First-principles data

When CuAl2 in I4/mcm (C16 structure, in tension along [110], other stresses relaxed) is calculated with r2SCAN (remark: not checked against measurements; the structure may change to another form before the highest stress; the functionals may not fail in the same way; in r2SCAN an instability sets in before the peak), the critical engineering strain ε_c at peak tensile stress is 25 %. We ran PBEsol on CeO2 in Fm-3m (fluorite-type structure, in tension along [100], other stresses relaxed) (remark: not checked against measurements; in r2SCAN an instability sets in before the peak) and found that its critical engineering strain ε_c at peak tensile stress is 47.5 %. When Sb2Te3 (antimony(III) telluride) in R-3m (tetradymite structure, tensile loading in the [10-10] direction, all other stress components relaxed to zero) is calculated with r2SCAN+rVV10 (remark: not checked against measurements; in r2SCAN+rVV10 an instability sets in before the peak), the critical engineering strain ε_c at peak tensile stress is 23.5 %. When CdS (cadmium sulphide) in F-43m (under uniaxial tension along [100], all other stress components relaxed) is calculated with r2SCAN (remark: not checked against measurements; in r2SCAN an instability sets in before the peak), the critical engineering strain ε_c at peak tensile stress is 52.5 %. When BaF2 (barium fluoride) in Fm-3m (cubic fluorite phase, [100] tensile loading, zero lateral and shear stresses) is calculated with r2SCAN (remark: not checked against measurements; in r2SCAN an instability sets in before the peak), the critical engineering strain ε_c at peak tensile stress is 50 %. We ran PBEsol on ZnS (zinc sulphide) in F-43m (under uniaxial tension along [111], all other stress components relaxed) (remark: not checked against measurements) and found that its critical engineering strain ε_c at peak tensile stress is 15 %. We ran RPBE on NbC (niobium monocarbide) in Fm-3m (under uniaxial tension along [100], all other stress components relaxed) (remark: not checked against measurements; in r2SCAN an instability sets in before the peak) and found that its critical engineering strain ε_c at peak tensile stress is 15 %. We ran RPBE on VSi2 in P6222 (C40 structure, in tension along [0001], other stresses relaxed) (remark: not checked against measurements) and found that its critical engineering strain ε_c at peak tensile stress is 20 %. We ran PBEsol on SrF2 (strontium fluoride) in Fm-3m (cubic fluorite phase, [110] tensile loading, zero lateral and shear stresses) (remark: not checked against measurements; in r2SCAN an instability sets in before the peak) and found that its critical engineering strain ε_c at peak tensile stress is 25 %. When Pd2Al3 intermetallic in P-3m1 (D513, tensile strain along [10-10], remaining stresses relaxed) is calculated with RPBE (remark: not checked against measurements), the critical engineering strain ε_c at peak tensile stress is 20 %. We ran RPBE on Ni3Al in Pm-3m (L12 structure, in tension along [111], other stresses relaxed) (remark: not checked against measurements; in PBEsol an instability sets in before the peak) and found that its critical engineering strain ε_c at peak tensile stress is 25 %. We ran r2SCAN on ZnTe (zinc telluride) in F-43m (under uniaxial tension along [100], all other stress components relaxed) (remark: not checked against measurements; in r2SCAN an instability sets in before the peak) and found that its critical engineering strain ε_c at peak tensile stress is 42.5 %. We ran RPBE on Si3N4 (silicon nitride) in P31c (α-Si3N4-type, uniaxial-stress tension in the [2-1-10] direction, remaining stresses relaxed) (remark: not checked against measurements) and found that its critical engineering strain ε_c at peak tensile stress is 18.1 %.